Computed values

At the the study of doping limits (r²SCAN+rVV10, against HSE06's band edges) level, vacancy-ordered double perovskite Cs2SnCl6 shows a p-type dopability limit above the valence band edge of 1.27 eV, an n-type Fermi-level pinning position below the conduction band edge of -0.74 eV and a higher of the two doping limits, each measured into the gap from its band edge of 1.27 eV. At the r2SCAN meta-GGA level, a (1 1 0)-oriented surface of B2 TmMg shows a vacuum work function of 3.75 eV. According to HSE (33% exact exchange) defect energies in mass action, ZnTe, doped with 10^19.8 cm⁻³ P, grown at 1000 °C with anion share 0.18 has a decimal logarithm of the hole number density per cubic centimetre of 19.71, a log₁₀ of the charge carried by compensating defects in e per cm³ of 18.88, a common logarithm of the solubility per cubic centimeter of 19.76 and a supersaturation Δμ of 0.0159 eV. At the r²SCAN+rVV10 level, the scandium rhodium boride ScRh3B [Pm-3m] shows a net spin moment of 0.00 μ_B/atom. According to r²SCAN+rVV10, intermetallic BaAuBi [P-6m2] has a net spin moment of 0.00 μ_B/atom. According to RPBE, a (0 0 1)-oriented surface of intermetallic TiNbPd8 [Amm2] has a RPBE adsorption energy of H of -0.25 eV, a DFT-RPBE OH adsorption energy of 0.74 eV and a RPBE ΔΔE_ads (H − OH) of -0.99 eV. According to r2SCAN meta-GGA, Ni4SiP [P4/mmm] has an atomic volume of 11.9 Å³/atom. At the r2SCAN meta-GGA level, SrCa3O4 [C2/m] shows a volumetric mass density of 3.86 g/cc, an energy relative to competing phases of 24 meV/atom and an atomisation energy per atom of 5.56 eV per atom. At the r2SCAN meta-GGA level, a N-on-O substitution (N(O)) in hexagonal InGaO3 shows a HR factor of the defect of 19.6 and a width of the acceptor-related luminescence band at room temperature of 0.62 eV. At the Quantum ESPRESSO (PBE, equivalent core) level, the NH-bridged Si dimer with H on the left atom and F on the right at a strain of +1% shows a shift in 2p binding energy of the Si atom on the left of 0.89 eV and a Si 2p binding energy shift of the right atom of 1.77 eV. At the r2SCAN meta-GGA level, the potassium lithium niobium oxide KLiNb2O4 [P-3m1] shows a net spin moment of 0.00 μ_B/atom. At the r2SCAN meta-GGA level, a (3 1 1)-oriented surface of copper selenide CuSe [F-43m] shows a γ_surf of 0.47 J/m². According to r2SCAN meta-GGA, Cu3PS4 [P63mc] has a ΔE_f of -0.35 eV per atom. At the r2SCAN meta-GGA level, the calcium vanadium oxide Ca7V4O17 [R-3m] shows a net spin moment of 0.00 μ_B/atom. At the HSE06+D3 level, the zinc hafnium titanium nitride Zn2HfTiN4 [Pm] shows a ΔE_f of -1.05 eV per atom. At the DFT code (PBEsol) level, HfO2: monoclinic HfO2 with 1 C, 1 N and 1 H added, and 1 O removed, structure 05b69b shows a ΔE vs. initial structure of -1.20 eV.